{"formula": "wurtzite ZnO", "sg": "P63mc", "case": "Bi on Zn's site, charge +1", "xc": "PBEsol", "distance between Bi and its 3 nearest O neighbours [Å]": 2.20, "stretching force constant between bismuth and each of its 3 nearest oxygen atoms [eV/Å²]": 9.5, "d(Bi–O) for the 4th nearest O atom [Å]": 2.24, "Bi–O stretching force constant for the 4th nearest O atom [eV/Å²]": 7.4}